First-principles data

Within scalar-relativistic PBE0, a single gas-phase pair of neutral Zr and Sn atoms (lowest-lying state found, measured from the free-atom dissociation limit) (remark: not checked against measurements) is found to have an interaction energy (0.3 Å apart) of 11652.3 eV, an interaction energy (0.35 Å apart) of 8004.8 eV, an interaction energy (0.4 Å apart) of 5506.3 eV, an interaction energy (0.45 Å apart) of 3916.4 eV, an interaction energy (0.5 Å apart) of 2887.6 eV and an interaction energy (0.6 Å apart) of 1670.1 eV.

Within scalar-relativistic ωB97M-V, a single gas-phase pair of neutral Ru and Cs atoms (lowest-lying state found, measured from the free-atom dissociation limit) (remark: not checked against measurements) is found to have an interaction energy (1.4 Å apart) of 46.62 eV, an interaction energy (1.5 Å apart) of 29.53 eV, an interaction energy (1.6 Å apart) of 18.19 eV, an interaction energy (1.8 Å apart) of 5.991 eV, an interaction energy (2 Å apart) of 1.089 eV and an interaction energy (2.2 Å apart) of -0.533 eV.

an isolated pair of neutral O atoms (lowest electronic state found, relative to the separate atoms) was studied in scalar-relativistic MP2 (remark: not checked against measurements; less sure, as one determinant describes the pair poorly), where its interaction energy (0.3 Å apart) equals 687.1 eV, its interaction energy (0.35 Å apart) equals 479.7 eV, its interaction energy (0.4 Å apart) equals 334.9 eV, its interaction energy (0.45 Å apart) equals 233.6 eV and its interaction energy (0.5 Å apart) equals 163.3 eV.

an isolated pair of neutral Re and Au atoms (lowest electronic state found, relative to the separate atoms) was studied in scalar-relativistic r²SCAN (remark: not checked against measurements), where its interaction energy (0.45 Å apart) equals 7782.3 eV, its interaction energy (0.5 Å apart) equals 5438.6 eV, its interaction energy (0.6 Å apart) equals 2776.1 eV, its interaction energy (0.7 Å apart) equals 1532.5 eV, its interaction energy (0.8 Å apart) equals 882.5 eV and its interaction energy (0.9 Å apart) equals 523.6 eV.

Within scalar-relativistic PBE0, a single gas-phase pair of neutral Au and Tl atoms (lowest-lying state found, measured from the free-atom dissociation limit) (remark: not checked against measurements) is found to have an interaction energy (0.45 Å apart) of 8296.7 eV, an interaction energy (0.5 Å apart) of 5773.7 eV, an interaction energy (0.6 Å apart) of 3038.1 eV, an interaction energy (0.7 Å apart) of 1718.7 eV, an interaction energy (0.8 Å apart) of 1014.3 eV and an interaction energy (0.9 Å apart) of 619.9 eV.

Within scalar-relativistic PBE0, a single gas-phase pair of neutral Ag and Hf atoms (lowest-lying state found, measured from the free-atom dissociation limit) (remark: not checked against measurements) is found to have an interaction energy (0.9 Å apart) of 389.7 eV and an interaction energy (1 Å apart) of 237.7 eV.

Within scalar-relativistic Hartree-Fock, a single gas-phase pair of neutral O and Cu atoms (lowest-lying state found, measured from the free-atom dissociation limit) (remark: not checked against measurements) is found to have an interaction energy (1.5 Å apart) of 0.699 eV.

a single gas-phase pair of neutral Mn and Ag atoms (lowest-lying state found, measured from the free-atom dissociation limit) was studied in scalar-relativistic MP2 (remark: not checked against measurements), where its interaction energy (2.2 Å apart) equals -0.608 eV and its interaction energy (2.4 Å apart) equals -1.035 eV.

Within scalar-relativistic Hartree-Fock, a single gas-phase pair of neutral Mg and Al atoms (lowest-lying state found, measured from the free-atom dissociation limit) (remark: not checked against measurements) is found to have an interaction energy (1.4 Å apart) of 13.14 eV, an interaction energy (1.5 Å apart) of 10.08 eV, an interaction energy (1.6 Å apart) of 7.699 eV, an interaction energy (1.8 Å apart) of 4.367 eV, an interaction energy (2 Å apart) of 2.436 eV and an interaction energy (2.2 Å apart) of 1.301 eV.

an isolated pair of neutral Ar and Ru atoms (lowest electronic state found, relative to the separate atoms) was studied in scalar-relativistic r²SCAN (remark: not checked against measurements), where its interaction energy (1.2 Å apart) equals 47.79 eV, its interaction energy (1.3 Å apart) equals 31.71 eV, its interaction energy (1.4 Å apart) equals 21.23 eV, its interaction energy (1.5 Å apart) equals 14.29 eV, its interaction energy (1.6 Å apart) equals 9.441 eV and its interaction energy (1.8 Å apart) equals 4.116 eV.

a single gas-phase pair of neutral B and P atoms (lowest-lying state found, measured from the free-atom dissociation limit) was studied in scalar-relativistic CCSD(T) (remark: not checked against measurements), where its interaction energy (0.8 Å apart) equals 53.90 eV, its interaction energy (0.9 Å apart) equals 35.05 eV, its interaction energy (1 Å apart) equals 21.60 eV, its interaction energy (1.1 Å apart) equals 12.06 eV, its interaction energy (1.2 Å apart) equals 5.641 eV and its interaction energy (1.3 Å apart) equals 1.554 eV.

a single gas-phase pair of neutral Li and Hf atoms (lowest-lying state found, measured from the free-atom dissociation limit) was studied in scalar-relativistic CCSD(T) (remark: not checked against measurements; lacks spin-orbit coupling, which matters here; less sure, as one determinant describes the pair poorly), where its interaction energy (2.4 Å apart) equals -0.341 eV.

Within scalar-relativistic Hartree-Fock, a single gas-phase pair of neutral Ga and Lu atoms (lowest-lying state found, measured from the free-atom dissociation limit) (remark: not checked against measurements) is found to have an interaction energy (0.8 Å apart) of 438.7 eV, an interaction energy (0.9 Å apart) of 266.1 eV, an interaction energy (1 Å apart) of 168.0 eV, an interaction energy (1.1 Å apart) of 108.4 eV, an interaction energy (1.2 Å apart) of 71.06 eV and an interaction energy (1.3 Å apart) of 47.20 eV.

Within scalar-relativistic MP2, an isolated pair of neutral Li and Ga atoms (lowest electronic state found, relative to the separate atoms) (remark: not checked against measurements) is found to have an interaction energy (2.2 Å apart) of -0.409 eV.

a single gas-phase pair of neutral Sb and Re atoms (lowest-lying state found, measured from the free-atom dissociation limit) was studied in scalar-relativistic PBE0 (remark: not checked against measurements; lacks spin-orbit coupling, which matters here), where its interaction energy (1.8 Å apart) equals 7.634 eV, its interaction energy (2 Å apart) equals 1.112 eV, its interaction energy (2.2 Å apart) equals -1.247 eV and its interaction energy (2.4 Å apart) equals -1.806 eV.

a neutral Mg atom interacting with a second neutral Mg atom in vacuum (lowest-lying state found, measured from the free-atom dissociation limit) was studied in scalar-relativistic r²SCAN (remark: not checked against measurements), where its interaction energy (0.35 Å apart) equals 971.8 eV, its interaction energy (0.4 Å apart) equals 697.6 eV, its interaction energy (0.45 Å apart) equals 520.8 eV, its interaction energy (0.5 Å apart) equals 404.2 eV, its interaction energy (0.6 Å apart) equals 266.7 eV and its interaction energy (0.7 Å apart) equals 162.5 eV.